| Compound | Theory | Mo-C distance in the transition state (breaking bond) [Å] | Magnitude of the transition state's imaginary frequency (rigid slab) [cm-1] | Net Bader charge on the adsorbate in the transition state [e] | Zero-point correction to the forward barrier [eV] |
|---|---|---|---|---|---|
| the reaction MoCp(CO)2* → MoCp(CO)* + CO* on Mo(110) | rev-vdW-DF2 | 2.69 | 114 | -1.91 | -0.02 |